Calculated properties

- CaCu4Cd2 [I4/mmm]: DFT (r2SCAN) formation energy -0.04 eV atom⁻¹
- monoclinic ZrSnO₄ [Pc, No. 7]: DFT (r2SCAN) calculated density 6.41 g/cm³, E_coh 6.15 eV atom⁻¹
- hexagonal YAlGe [P6₃/mmc, No. 194]: r²SCAN, with independent particles thin-film extinction coefficient (k) at λ = 365 nm 2.52, n (film, λ = 365 nm) 2.68
- scheelite-type BaMoO4 [I41/a]: DFT (r2SCAN) calculated density 4.91 g/cm³, formation energy ΔE_cp relative to the most competing phases -116 meV/atom, E_coh 5.93 eV atom⁻¹; vs measured: density 4.975 g/cm³ (scheelite)
- BiInSnGeTe6 [P-3], temperature: 300: r²SCAN+rVV10 lattice thermal conductivity along the c axis at 300 K (BTE, r2SCAN) 0.61 W/m-K
- garnet-type Li₃Lu₃Te₂O₁₂: hybrid DFT (HSE06) computed min. direct gap 5.24 eV
- tetragonal MnNi₂ [I4₁/amd, No. 141]: DFT (r2SCAN) (remark: the magnetic order is undecided) maximum atomic magnetic moment μ_max 3.56 μB, magnetic polarization J 1.65 T, abs((N_↑ − N_↓)/(N_↑ + N_↓)) at E_F 35 %, magnetic energy difference ΔE = E_other − E_FM (lowest-energy other order) 2 meV per magnetic atom
- orthorhombic Ca₃PdO₄ [Cmce, No. 64]: the Bethe-Salpeter equation (on r²SCAN's bands) BSE binding energy of the lowest singlet exciton 1.079 eV, E(first bright exciton) − E(S_1) 656 meV, splitting between the lowest singlet and the first non-dark singlet 656 meV, total oscillator strength density of the lowest-lying bright exciton 2.42 per nm³, first bright exciton's oscillator strength in its most strongly absorbed polarisation 7.2 per nm³, energy of the lowest singlet exciton relative to the lowest triplet 416.6 meV
- orthorhombic ScTi₄N₅ [Immm, No. 71], (0 1 0) surface plane: DFT (r2SCAN) E_vac − E_F 2.61 eV
- orthorhombic TiGe [Cmcm, No. 63]: DFT (r2SCAN) compression modulus 134 GPa
- monoclinic SbS₂ [C2/m, No. 12]: AMSET without the carriers' screening of phonons (r²SCAN's bands fitted to HSE06's, with spin-orbit coupling) relative contribution of polar optical phonons to electron scattering in the pure crystal at 900 K 94 %, ratio of the maximum n-type power factor along the best axis to the worst-axis power factor at the same carrier concentration (AMSET, 900 K) 10.8, n-type PF_max at 900 K (AMSET, best axis) 13.6 μW/(cm K²), σ (AMSET, n_e = 10¹⁹ cm⁻³, T = 900 K) 11 S/cm, AMSET-calculated mobility at 900 K for an electron concentration of 10¹⁹ cm⁻³ 7 cm²/(V s)
- hexagonal RbPrCdS₃ [P6₃mc, No. 186]: DD-RSH-CAM (remark: 4f levels left out) computed DD-RSH-CAM minimum direct gap minus fundamental gap 0.00 eV